First-principles data

formula  symmetry  system  theory  remark  result  experiment
Ca1 Co2 Ge2  No. 139  -  PBEsol  -  V/N 15.7 A^3/atom  -
NiAs-type MoN  -  +2.4% uniaxial strain along [0001]  PBE  -  average transverse strain -0.666 %  -
KYAg10  P6/mmm  -1.6% uniaxial strain along [1-100]  PBEsol  -  V/N 20.1 A^3/atom  -
Al1 In3 P1 Sb3  No. 160  -  PET-OMat-S+D3(BJ) (machine-learned potential)  -  heat of formation -0.06 eV atom⁻¹  -
MnBi  P63/mmc  -  PBE  -  V/N 23.8 A^3/atom  -
ordered Sn0.25Ge0.125Si0.625  No. 6  -  LDA  without LO-TO splitting  ω_max(Γ) 442 cm-1  -
Ni4SiGe3  Pm  -1% biaxial strain in the (001) plane  LDA  -  DOS near EF (about ±0.2 eV) 0.335 states/eV per atom  -
Bi4 Ge1 Sn1 Te8  -  2D sheet, +3.6% biaxial strain in its plane  revTPSS  doubtful  harmonic average of the effective mass of holes over crystal directions 0.485 m0  -
NbTiN2  P4/mmm  -  SevenNet-0 (machine-learned potential)  -  incompressibility 293 GPa  -
Zr2Nb3CN4  Immm  -3% biaxial strain in the (001) plane  PBE  doubtful: the k-mesh, or the interpolation on it, may be too coarse  DOS near EF (about ±0.2 eV) 0.376 states/eV per atom  -
Mo2CrN3  R-3c  -  MACE-MPA-0 (machine-learned potential)  without LO-TO splitting  ω_max(Γ) 623 cm-1  -
Cs2CO3  P63/mcm  -  PBE  doubtful: it includes the strain energy of another functional's geometry  heat of formation -1.74 eV atom⁻¹  Cs2CO3 (P21/c): formation enthalpy -1148 kJ/mol (298 K)
Ag1 Al1 Cu2  No. 65  -  PBEsol+D3  -  DOS near EF (about ±0.2 eV) 0.287 states/eV per atom; mean Fermi speed 9.746 10⁵ m/s  -
Al2 In1 O6 Sc1  No. 164  -  PBEsol  -  static dielectric constant κ 13.3  -
Pd2FeCo  Pmm2  on the lattice of Mn2FeCo  PBE  -  DOS near EF (about ±0.2 eV) 0.752 states/eV per atom; mean Fermi speed 3.325 10⁵ m/s; DOS spin polarization near EF -37.08 %; largest local spin magnetic moment μ_spin 2.502 μ_B; polarization-averaged intraband plasma energy 5.861 eV; product of resistivity and electron mean free path, averaged over directions 7.625 10⁻¹⁶ Ω m²  -
ordered In0.8Al0.2P  No. 160  +2.4% biaxial strain in the (10-10) plane, other dimensions held  PBE  -  harmonic average of the effective mass of holes over crystal directions 0.118 m0; elastic strain energy 12.86 meV atom⁻¹; half-trace of the in-plane stress tensor (compression negative) 3.264 GPa  -
As2 Ca1 Mg2  No. 164  -  SevenNet-l3i5 (machine-learned potential)  without LO-TO splitting  ω_max(Γ) 251 cm-1  -
HfZrO4  Pmn21  at 2 GPa  PBE  -  lattice parameter a 3.242 angstrom; unit-cell edge length b 9.737 angstrom; c-axis length 4.867 angstrom; ρ_calc 7.213 g/cc; mean nearest-neighbour distance 2.100 angstrom; avg. NN distance at the Zr site (6 neighbors) 2.104 angstrom  -
Cu1 Ge1 Sb2 Te5  No. 156  -  rev-vdW-DF2  -  V/N 28.2 A^3/atom  -
ordered Ga0.5Al0.5P  No. 160  at 1.5 GPa  PBEsol  -  harmonic average of the effective mass of holes over crystal directions 0.268 m0  -
Co4 Hf5 Ni1  No. 123  +2% biaxial strain in the (001) plane  PBEsol  -  total magnetic moment per atom 0.00 Bohr magnetons per atom  -
O6 Re1 W1  No. 123  -  MACE-MPA-0 (machine-learned potential)  -  incompressibility 210 GPa  -
α-LiIO3  -  +3% uniaxial strain along [0001], other dimensions held  HSE06  -  calculated smallest direct gap 5.020 eV  -
Ga1 N1  -  -1.5% uniaxial strain along [0001]  PBEsol  -  elastic strain energy 3.151 meV atom⁻¹  -
Ga1 In1 O8 V2  No. 164  -  r²SCAN  -  total magnetic moment per atom 0.00 Bohr magnetons per atom  -
S10 Ta3 V1  No. 99  at 1 GPa  PBE  -  lattice parameter a 6.400 angstrom; c-axis length 11.16 angstrom; ρ_calc 3.321 g/cc; mean nearest-neighbour distance 2.279 angstrom; minimum first-shell distance around Ta 2.223 angstrom; distance from Ta to its farthest first-shell neighbor 2.353 angstrom  -
ReSTe  R3m  -  r²SCAN+rVV10  doubtful: it includes the strain energy of another functional's geometry  heat of formation -0.08 eV atom⁻¹  -
Co2 Ni1 Si6  No. 164  -2.4% biaxial strain in the (0001) plane  PBEsol  without LO-TO splitting  ω_max(Γ) 409 cm-1  -
ordered Cd0.5Hg0.5S  No. 115  -  r²SCAN  -  average electron effective mass 0.07 m0  -
Ga1 In1 O4 Zn1  No. 160  +2.4% biaxial strain in the (0001) plane, other dimensions held  PBEsol  -  mean nearest-neighbour distance 2.014 angstrom; minimum first-shell distance around Zn 2.004 angstrom; distance from Zn to its farthest first-shell neighbor 2.034 angstrom  -
Al1 Ga1 In1 P3  No. 156  on the lattice of InGaAlAs3  PBEsol  -  incompressibility 45 GPa  -
W3Mo2Si10  C2/m  +2% uniaxial strain along [010]  PBEsol  -  distance from W to its farthest first-shell neighbor 2.622 angstrom; average transverse strain -0.382 %  -